Computed values

## amorphous InGaZnO4 of low density (5.24 g/cm³), O atom (bonded to 1 In, 1 Ga and 1 Zn at 1.83 to 2.07 Å), defect-free, quenched sample 5
HSE06 on r2SCAN geometries results
remark: such values missed their lab check; a learned potential made the glass
quadrupole coupling C_Q of ¹⁷O: 5.23 MHz

## amorphous In-Ga-Zn oxide (In:Ga:Zn = 1:3:6), O atom (bonded to 3 Zn; 3.92 Å from the defect) at interstitial H (charge +1; as a hydroxyl; nearest metals Ga at 2.4 Å, Zn at 2.6 Å, Zn at 2.7 Å, Zn at 2.8 Å and Ga at 3.2 Å)
LAK on r2SCAN geometries results
remark: such values missed their lab check; a learned potential made the glass
quadrupole coupling C_Q of ¹⁷O: 4.55 MHz

## amorphous In2O3, O atom (bonded to 3 In; 3.85 Å from the defect) at interstitial H (charge -1; as H on metal; nearest metals In at 1.9 Å, In at 2.0 Å, In at 2.8 Å, In at 2.8 Å and In at 3.1 Å)
DFT-r2SCAN results
remark: such values missed their lab check; a learned potential made the glass; usually not the lowest form at this charge; includes a lasting rearrangement of the glass
quadrupole coupling C_Q of ¹⁷O: 2.39 MHz
field-gradient asymmetry η: 0.32

## amorphous In-Ga-Zn-O (In:Ga:Zn = 2:1:1), O atom (bonded to 3 In and 1 Zn; 3.05 Å from the defect) at interstitial H (charge +1; as a hydroxyl; nearest metals Zn at 2.5 Å, In at 2.6 Å, In at 2.7 Å, In at 2.9 Å and In at 3.2 Å)
LAK on r2SCAN geometries results
remark: such values missed their lab check; a learned potential made the glass
quadrupole coupling C_Q of ¹⁷O: -2.18 MHz

## amorphous In-Zn mixed oxide with a molar In-to-Zn ratio of 2:1, O atom (bonded to 3 In and 1 Zn; 3.93 Å from the defect) at an O vacancy (charge +2; the missing O was bonded to 1 In and 3 Zn; nearest metals Zn at 2.0 Å, Zn at 2.0 Å, Zn at 2.3 Å, In at 2.7 Å and In at 3.3 Å)
HSE06 on r2SCAN geometries results
remark: such values missed their lab check; a learned potential made the glass
quadrupole coupling C_Q of ¹⁷O: -3.03 MHz

## amorphous In-Ga-Zn oxide (In:Ga:Zn = 2:2:1), O atom (bonded to 1 In, 2 Ga and 1 Zn at 1.88 to 2.32 Å), defect-free, quenched sample 5
r2SCAN with semicore states results
remark: such values missed their lab check; a learned potential made the glass
quadrupole coupling C_Q of ¹⁷O: 2.67 MHz

## amorphous In-Ga-Zn oxide (In:Ga:Zn = 1:1:4), O atom (bonded to 1 In, 1 Ga and 2 Zn at 1.84 to 2.37 Å), defect-free, quenched sample 2
HSE06 on r2SCAN geometries results
remark: such values missed their lab check; a learned potential made the glass
quadrupole coupling C_Q of ¹⁷O: 3.27 MHz

## amorphous In-Zn mixed oxide with a molar In-to-Zn ratio of 1:1, O atom (bonded to 3 In and 1 Zn at 1.94 to 2.21 Å), quenched sample no. 4, free of defects
HSE06 on r2SCAN geometries results
remark: such values missed their lab check; a learned potential made the glass
quadrupole coupling C_Q of ¹⁷O: -2.42 MHz

## amorphous In-Ga-Zn-O (In:Ga:Zn = 3:1:1), O atom (bonded to 3 In; 2.72 Å from the defect) at interstitial H (charge -1; as H on metal; nearest metals In at 2.0 Å, In at 2.0 Å, In at 2.8 Å, In at 2.9 Å and In at 3.0 Å)
LAK on r2SCAN geometries results
remark: such values missed their lab check; a learned potential made the glass; usually not the lowest form at this charge; includes a lasting rearrangement of the glass
quadrupole coupling C_Q of ¹⁷O: 5.23 MHz

## amorphous In-Ga mixed oxide with a molar In-to-Ga ratio of 3:1, O atom (bonded to 3 In and 1 Ga; 2.89 Å from the defect) at an O vacancy holding one H (charge +1; as H on metal; the missing O was bonded to 2 In and 2 Ga; nearest metals Ga at 2.0 Å, In at 2.1 Å, Ga at 2.3 Å, In at 2.7 Å and Ga at 3.3 Å)
LAK on r2SCAN geometries results
remark: such values missed their lab check; a learned potential made the glass
quadrupole coupling C_Q of ¹⁷O: -4.02 MHz

## amorphous In-Zn mixed oxide with a molar In-to-Zn ratio of 1:2, O atom (bonded to 4 Zn; 3.56 Å from the defect) at an O vacancy (charge 0; the missing O was bonded to 2 In and 2 Zn; nearest metals Zn at 1.7 Å, In at 1.8 Å, In at 2.1 Å, Zn at 2.9 Å and Zn at 3.5 Å)
LAK on r2SCAN geometries results
remark: such values missed their lab check; a learned potential made the glass; it may ionize in a larger cell
quadrupole coupling C_Q of ¹⁷O: -0.69 MHz

## amorphous Ga-Zn mixed oxide with a molar Ga-to-Zn ratio of 2:1, O atom (bonded to 2 Ga and 1 Zn; 3.42 Å from the defect) at an O vacancy holding one H (charge -1; as H on metal; the missing O was bonded to 2 Ga and 1 Zn; nearest metals Ga at 1.4 Å, Zn at 1.5 Å, Ga at 2.1 Å, Zn at 3.1 Å and Ga at 3.3 Å)
DFT-r2SCAN results
remark: such values missed their lab check; a learned potential made the glass; metals trap two of the electrons, and in HSE06 such forms are almost never as stable as charge +1
quadrupole coupling C_Q of ¹⁷O: 5.48 MHz
field-gradient asymmetry η: 0.73

## amorphous In-Zn mixed oxide with a molar In-to-Zn ratio of 1:5, O atom (bonded to 1 In and 3 Zn at 1.98 to 2.22 Å), quenched sample no. 1, free of defects
DFT-r2SCAN results
remark: such values missed their lab check; a learned potential made the glass
quadrupole coupling C_Q of ¹⁷O: 1.94 MHz
field-gradient asymmetry η: 0.52

## amorphous In-Ga-Zn-O (In:Ga:Zn = 3:1:2), O atom (bonded to 1 In, 1 Ga and 1 Zn; 2.39 Å from the defect) at interstitial H (charge +1; as a hydroxyl; nearest metals Zn at 2.5 Å, In at 2.7 Å, Ga at 2.8 Å, Ga at 3.0 Å and In at 3.1 Å)
LAK on r2SCAN geometries results
remark: such values missed their lab check; a learned potential made the glass; the structure isn't a minimum in HSE06
quadrupole coupling C_Q of ¹⁷O: 4.48 MHz

## amorphous In-Ga-Zn-O (In:Ga:Zn = 4:2:3), O atom (bonded to 1 In, 1 Ga and 2 Zn; 3.08 Å from the defect) at an O vacancy (charge +2; the missing O was bonded to 2 In, 1 Ga and 1 Zn; nearest metals Ga at 2.0 Å, In at 2.1 Å, In at 2.5 Å, Zn at 2.6 Å and Zn at 3.2 Å)
HSE06 on r2SCAN geometries results
remark: such values missed their lab check; a learned potential made the glass
quadrupole coupling C_Q of ¹⁷O: 3.28 MHz

## amorphous In-Zn mixed oxide with a molar In-to-Zn ratio of 5:1, O atom (bonded to 3 In at 2.08 to 2.11 Å), quenched sample no. 2, free of defects
DFT-r2SCAN results
remark: such values missed their lab check; a learned potential made the glass
quadrupole coupling C_Q of ¹⁷O: 4.61 MHz
field-gradient asymmetry η: 0.62

## amorphous form of Ga$_{2}$O$_{3}$, O atom (bonded to 3 Ga; 3.52 Å from the defect) (the higher in coupling of 2 such) at an O vacancy (charge +2; the missing O was bonded to 3 Ga; nearest metals Ga at 1.9 Å, Ga at 2.0 Å, Ga at 2.1 Å, Ga at 2.7 Å and Ga at 2.9 Å)
HSE06 on r2SCAN geometries results
remark: such values missed their lab check; a learned potential made the glass
quadrupole coupling C_Q of ¹⁷O: 6.00 MHz

## amorphous In-Ga-Zn oxide (In:Ga:Zn = 4:1:1), O atom (bonded to 3 In and 1 Zn at 2.06 to 2.39 Å), defect-free, quenched sample 2
r2SCAN with semicore states results
remark: such values missed their lab check; a learned potential made the glass
quadrupole coupling C_Q of ¹⁷O: 3.05 MHz

## amorphous In-Ga-Zn-O (In:Ga:Zn = 3:2:1), O atom (bonded to 3 In and 1 Ga at 2.00 to 2.26 Å), quenched sample no. 1, free of defects
DFT-r2SCAN results
remark: such values missed their lab check; a learned potential made the glass
quadrupole coupling C_Q of ¹⁷O: -2.95 MHz
field-gradient asymmetry η: 0.37

## amorphous Ga-Zn mixed oxide with a molar Ga-to-Zn ratio of 1:5, O atom (bonded to 1 Ga and 3 Zn; 3.17 Å from the defect) at interstitial H (charge -1; as H on metal; nearest metals Zn at 1.6 Å, Zn at 1.7 Å, Zn at 2.2 Å, Zn at 2.8 Å and Zn at 3.2 Å)
LAK on r2SCAN geometries results
remark: such values missed their lab check; a learned potential made the glass; usually not the lowest form at this charge; includes a lasting rearrangement of the glass
quadrupole coupling C_Q of ¹⁷O: 2.85 MHz

## amorphous In-Ga mixed oxide with a molar In-to-Ga ratio of 2:1, O atom (bonded to 2 In and 1 Ga; to 3 In and 1 Ga without the defect; 1.78 Å from the defect) at interstitial H (charge +1; as a hydroxyl; nearest metals Ga at 2.5 Å, Ga at 2.6 Å, Ga at 2.6 Å, In at 2.8 Å and In at 2.9 Å)
HSE06 on r2SCAN geometries results
remark: such values missed their lab check; a learned potential made the glass
quadrupole coupling C_Q of ¹⁷O: -2.62 MHz

## amorphous In-Ga mixed oxide with a molar In-to-Ga ratio of 1:2, O atom (bonded to 4 Ga at 1.88 to 2.07 Å), quenched sample no. 2, free of defects
HSE06 on r2SCAN geometries results
remark: such values missed their lab check; a learned potential made the glass
quadrupole coupling C_Q of ¹⁷O: 2.01 MHz

## amorphous In-Ga-Zn-O (In:Ga:Zn = 1:3:2), O atom (bonded to 2 Ga and 1 Zn; 3.86 Å from the defect) at interstitial H (charge +1; as a hydroxyl; nearest metals Ga at 2.4 Å, Zn at 2.5 Å, Ga at 2.9 Å, In at 3.0 Å and In at 3.0 Å)
HSE06 on r2SCAN geometries results
remark: such values missed their lab check; a learned potential made the glass; the sign means little, as η is near 1
quadrupole coupling C_Q of ¹⁷O: 5.42 MHz

## amorphous In-Ga-Zn-O (In:Ga:Zn = 2:1:2), O atom (bonded to 2 In and 2 Zn; 3.17 Å from the defect) at an O vacancy (charge +2; the missing O was bonded to 2 In and 2 Zn; nearest metals In at 2.4 Å, Zn at 2.7 Å, In at 2.8 Å, Zn at 3.2 Å and In at 3.6 Å)
HSE06 on r2SCAN geometries results
remark: such values missed their lab check; a learned potential made the glass; includes a lasting rearrangement of the glass
quadrupole coupling C_Q of ¹⁷O: 3.01 MHz